Computed values

Q: What does r2SCAN+rVV10 with HSE06 band edges give for interstitial Ar in wurtzite CdS (space group P63mc) (in the growth that favours it most, with chemical potentials relative to the elements of 0 eV for Ar) (remark: a lower state may be missing; not checked against measurements)?
A: The formation energy with Fermi level at valence band top (charge 0) is 2.09 eV and the formation energy with Fermi level in mid gap is 2.09 eV.

Q: What does r2SCAN with HSE06 band edges give for Rh on the Ti site in tetragonal lead titanate (dopant-favourable growth limit, (Δμ_Rh, Δμ_Ti) = (-0.62, -7.84) eV with respect to the elements) (remark: a lower state may be missing; not checked against measurements)?
A: The formation energy with Fermi level at valence band top (charge -2) is 4.55 eV and the formation energy with Fermi level at valence band top (charge -3) is 7.36 eV.